First-principles data

Crystal & Space group & System & Method & Remark & Result \\
\hline
hexagonal Zr & P6$_{3}$/mmc & Mn interstitial migration & DFT-r2SCAN & - & Mn magnetic moment in the lowest-energy configuration 0 μB; relaxation volume in the lowest-energy state 12.8 Å³; shortest Mn–Zr interatomic distance in the most stable configuration 2.46 Å \\
bare Ag(111) & - & ordered monolayer of the sulfonic acid C12H26O3S (R-SO3H → RSO3* + ½ H2, R = dodecyl), 4.63 molecules per nm², 1 per cell & r2SCAN+rVV10 on rev-vdW-DF2 geometries & this kind of calculation missed its lab check; such changes were mostly too negative & coating-induced work function change -1.05 eV \\
zinc-blende Ge$_{0.5}$Si$_{0.5}$ & F-43m & substitutional Sr on the Si site, ordered host, q = 0, Sr relaxes off-site to an interstitial-like position next to a vacancy, n$_{def}$ = 1 × 10²⁰ cm⁻³ & r2SCAN + T-matrix and Boltzmann transport & this method missed its lab check; rough, as its electronic state depends on the k-points; the real, disordered material conducts heat much less well; rough, as an atom is too loosely held to be harmonic; sensitive to a small gap between the defect's levels & 200 K lattice thermal conductivity 35.0 W/m-K; 400 K lattice thermal conductivity 22.8 W/m-K; 600 K lattice thermal conductivity 18.3 W/m-K \\
reaction Ir(CH2CHCHCH2)(Cp)* → Ir(CH2CHCCH2)(Cp)* + H* on Ir(211) precovered with 7.7 O per nm² & - & periodic surface cell of 1.82 square nanometres & harmonic transition-state theory on rev-vdW-DF2 & this method missed its lab check on clean surfaces' barriers; the barrier may be too high, as the path starts above the reactants' lowest state; may be too fast, as any rise to the separated fragments isn't counted & lg(k$_{fwd}$/s⁻¹) at 200 °C -0.6; lg(k$_{fwd}$/s⁻¹) at 300 °C 1.7; lg(k$_{fwd}$/s⁻¹) at 400 °C 3.4; log10 of the probability of reaction per impinging gas molecule at 300 °C, provided the layer does not block it 0.0 \\
Ge(100)-(2×1), with one Br on each dimer atom & - & etch step (*Ge)GeBr3 + HBr(g) → *GeH + GeBr4(g) (HBr breaking the last Ge-Ge back bond; once the site has reacted with 2 Br2), 1.28 nm² cell & HSE06-D3(BJ)//r2SCAN+rVV10 & r2SCAN+rVV10 missed its lab check on barriers; a barrierless path may exist; a higher saddle may lie on the way; includes the strain of a crowded layer; may include the relief of strain in an etched pit; other bonds change too; the saddle covers only a later part of the step; the saddle covers only part of the step & E(TS) − E(adsorbed products) 2.19 eV \\
non-crystalline In-Zn oxide of metal composition In:Zn = 1:3 & - & In atom (bonded to 5 O; to 6 O without the defect; 3.35 Å from the defect) at an O vacancy holding two H (charge +2; as one H on metal and a hydroxyl; the missing O was bonded to 1 In and 3 Zn; nearest metals In at 1.9 Å, Zn at 2.2 Å, Zn at 2.2 Å, Zn at 2.3 Å and In at 3.3 Å) & DFT-r2SCAN & not checked against measurements; a learned potential made the glass; without the cell's charged background, about 0.2 eV higher per unit of positive charge; with the core hole its sign may differ & In 1s binding energy shift without final-state effects, relative to the In average in the defect-free film 0.41 eV; defect-induced initial-state shift in the In 1s binding energy of the same atom 0.39 eV \\
*Rh(CH$_{2}$CHCH$_{2}$)$_{3}$ → *Rh(CH$_{2}$CHCH$_{2}$)$_{2}$ + *CH$_{2}$CHCH$_{2}$ on Rh(111) (CH$_{2}$CHCH$_{2}$ precoverage 1.9 nm⁻²) & - & periodic surface cell of 1.57 square nanometres & RPBE//rev-vdW-DF2 & the barrier may be far too high, as the path may not begin at the reactant's lowest pose; any barrier to entering the layer is left out; DFT didn't follow the whole path & TS energy vs. gas-phase reactant 1.20 eV \\
amorphous InGaZnO4 of low density (5.53 g/cm³) & - & In atom (bonded to 5 O; 3.28 Å from the defect) at an O vacancy with one H 2.7 Å away (charge -1; as H on metal; the missing O was bonded to 2 In and 1 Zn; the metals nearest to the vacant site are Zn at 1.7 Å, In at 1.7 Å, In at 2.3 Å, Zn at 3.2 Å and In at 3.3 Å) & DFT-r2SCAN & such values missed their lab check, which had only other elements; a learned potential made the glass; metals trap two of the electrons, and in HSE06 such forms are almost never as stable as charge +1 & nuclear quadrupole interaction constant C_Q(¹¹⁵In) -402 MHz; quadrupolar asymmetry 0.84 \\